First-principles data

- YPdGe₂ (P2₁/m): r²SCAN lattice constant a 4.016 Å, b lattice parameter 4.286 Å, c 9.226 Å
- Ti₂Pt₃S₅Se₅ (Cm): r2SCAN+D3(BJ) lattice constant a 21.59 Å, b lattice parameter 3.564 Å, c 8.370 Å, density 6.598 g/cm3, average nearest-neighbor distance 2.436 Å, lattice angle β of the conventional cell 104.9 deg